formula & space group & system & functional & remark & result \\
\hline
Sn3Si5GeC3 & Cm, no. 8 & - & r2SCAN & - & highest zone-centre vibration of the computed cell 715.9 cm⁻¹; energy of mixing from SnGe2C and SnSi2C in the R3m structure 18.78 meV/atom \\
VLiF6 & C2/m, no. 12 & -1.2% uniaxial strain parallel to [001] & r2SCAN & without LO-TO splitting & top optical phonon 689 cm-1 \\